Calculations on RhSbS (Pca21) (at 300 K) with r²SCAN yield a 100 × F_cubic/F_harmonic at classical thermal displacements of 13, a percentage share of four-phonon interactions in the scattering of heat-conducting phonons of 2 and a percentage of κ_lat carried by phonon coherences of 0.00.
With r²SCAN, we obtain for SmCuS2 (P21/c) (at 300 K) a 100 × F_cubic/F_harmonic at classical thermal displacements of 20, a percentage share of four-phonon interactions in the scattering of heat-conducting phonons of 18 and a percentage of κ_lat carried by phonon coherences of 14.
Calculations on perovskite NdTiO3 (T = 300 K) with r²SCAN+U yield a 100 × F_cubic/F_harmonic at classical thermal displacements of 15, a percentage share of four-phonon interactions in the scattering of heat-conducting phonons of 4 and a percentage of κ_lat carried by phonon coherences of 9.
With r²SCAN+U, we obtain for Sr9Ni7O21 (R-3c, rhombohedral) (T = 300 K) a 100 × F_cubic/F_harmonic at classical thermal displacements of 15, a percentage share of four-phonon interactions in the scattering of heat-conducting phonons of 8 and a percentage of κ_lat carried by phonon coherences of 44.
With r²SCAN, we obtain for BiZn2SbO6 (R3, rhombohedral) (T = 300 K) a 100 × F_cubic/F_harmonic at classical thermal displacements of 16, a percentage share of four-phonon interactions in the scattering of heat-conducting phonons of 16 and a percentage of κ_lat carried by phonon coherences of 24.
With r²SCAN+U+rVV10, we obtain for Rb2MnCl6 (Fm-3m, cubic) (T = 300 K) a 100 × F_cubic/F_harmonic at classical thermal displacements of 21, a percentage share of four-phonon interactions in the scattering of heat-conducting phonons of 22 and a percentage of κ_lat carried by phonon coherences of 11.
Calculations on BiAlO3 (R-3, rhombohedral) (T = 600 K) with r²SCAN+rVV10 yield a 100 × F_cubic/F_harmonic at classical thermal displacements of 19, a percentage share of four-phonon interactions in the scattering of heat-conducting phonons of 4 and a percentage of κ_lat carried by phonon coherences of 6.
With r²SCAN, we obtain for α-YPS (T = 300 K) a 100 × F_cubic/F_harmonic at classical thermal displacements of 13, a percentage share of four-phonon interactions in the scattering of heat-conducting phonons of 10 and a percentage of κ_lat carried by phonon coherences of 28.
With r²SCAN+rVV10, we obtain for SrGaAlSe4 (P4/nbm, tetragonal) (T = 300 K) a 100 × F_cubic/F_harmonic at classical thermal displacements of 17, a percentage share of four-phonon interactions in the scattering of heat-conducting phonons of 8 and a percentage of κ_lat carried by phonon coherences of 4.
With r²SCAN, we obtain for CuMg2GaS4 (I-42m, tetragonal) (T = 600 K) a 100 × F_cubic/F_harmonic at classical thermal displacements of 29, a percentage share of four-phonon interactions in the scattering of heat-conducting phonons of 24 and a percentage of κ_lat carried by phonon coherences of 10.
Calculations on SrGa2SnO6 (R-3, rhombohedral) (T = 300 K) with r²SCAN yield a 100 × F_cubic/F_harmonic at classical thermal displacements of 14, a percentage share of four-phonon interactions in the scattering of heat-conducting phonons of 4 and a percentage of κ_lat carried by phonon coherences of 5.
Calculations on Ca2MgMoO6 (P21/c, monoclinic) (T = 600 K) with r²SCAN yield a 100 × F_cubic/F_harmonic at classical thermal displacements of 21, a percentage share of four-phonon interactions in the scattering of heat-conducting phonons of 14 and a percentage of κ_lat carried by phonon coherences of 30.
Calculations on Ba2CrO4 (P21/c, monoclinic) (T = 300 K) with r²SCAN+U yield a 100 × F_cubic/F_harmonic at classical thermal displacements of 18, a percentage share of four-phonon interactions in the scattering of heat-conducting phonons of 23 and a percentage of κ_lat carried by phonon coherences of 44.
With r²SCAN+U, we obtain for magnesium manganese(III) oxide (I41/a, tetragonal) (T = 300 K) a 100 × F_cubic/F_harmonic at classical thermal displacements of 15, a percentage share of four-phonon interactions in the scattering of heat-conducting phonons of 3 and a percentage of κ_lat carried by phonon coherences of 3.
Calculations on YIn3Se4 (R-3m, rhombohedral) (T = 300 K) with r²SCAN+rVV10 yield a 100 × F_cubic/F_harmonic at classical thermal displacements of 24, a percentage share of four-phonon interactions in the scattering of heat-conducting phonons of 24 and a percentage of κ_lat carried by phonon coherences of 26.
Calculations on Pd2GeO6 (C2/m) (at 300 K) with r²SCAN+rVV10 yield a 100 × F_cubic/F_harmonic at classical thermal displacements of 12, a percentage share of four-phonon interactions in the scattering of heat-conducting phonons of 3 and a percentage of κ_lat carried by phonon coherences of 0.00.